Computed values

According to GGA-PBE, trigonal GaSc2N3 [No. 156] has a unit-cell edge length a of 3.456 Å and a unit-cell edge length c of 15.73 Å.

According to GGA-PBE, cubic In4AsP3 [No. 215] has a crystal density of 4.783 g/cc, a mean NN distance of 2.598 Å, a unit-cell edge length a of 6.016 Å, a mean separation ⟨d⟩ between phosphorus and its 4 closest neighbors of 2.591 Å and a mean separation ⟨d⟩ between arsenic and its 4 closest neighbors of 2.648 Å.

According to GGA-PBEsol, trigonal In4Ga2NSb5 [No. 156] has a mean density of states in a window of roughly ±0.4 eV centred on EF of 0.146 states/eV per atom.

At the PBE+D3(BJ) level, rhombohedral GaInN2 (11-20) [No. 166] (7.9 Å thick film) (remark: doubtful: it includes the strain energy of another functional's geometry) shows a surface energy per unit area of 1.93 J/m^2.

At the r²SCAN level, a C substitutional on N (site 1 of 2) in trigonal TaNbN [No. 157] (site fraction 1/9) shows a unit-cell edge length a of 5.312 Å, a unit-cell edge length c of 4.951 Å, an avg. dopant–NN distance (6 neighbors) of 2.171 Å and a per-atom volume change ΔV/V0 of 0.346 %.

At the GGA-PBEsol level, a Cr substitutional on Ir in rutile-type iridium oxide (site fraction 1/8) (remark: doubtful) shows an energy of substitution of -3.26 eV.

According to GGA-PBEsol, orthorhombic TiMoSi2 (100) [No. 31] (7.9 Å thick film) has a work function Φ of 4.37 eV.

According to PET-OMAD-S (machine-learned potential), a neutral Ru-on-P antisite in cubic LaRu4P12 [No. 204] (pure-element reservoirs, 34-atom supercell) has an energy of formation of 2.83 eV.

At the PBE+D3(BJ) level, a Sb substitutional on Se in hexagonal MoSeTe [No. 187] (site fraction 1/8) (remark: doubtful) shows an energy of substitution of 1.55 eV.

According to GGA-PBEsol, a neutral vacant Sb site in trigonal In2GaAs2Sb [No. 156] (24-site supercell) has a mean density of states in a window of roughly ±0.4 eV centred on EF of 0.178 states/eV per atom.

At the PET-MAD-S 1.6 (machine-learned potential) level, monoclinic Hf2V2CN3 [No. 12] (remark: without LO-TO splitting) shows a highest optical phonon frequency at Γ of 713 cm-1.

According to PBEsol+U, a (010) thin film of cadmium stannate (Cd2SnO4) (t ≈ 10 Å, outermost Cd atoms replaced with Ge) has a CBM depth below vacuum of 4.52 eV.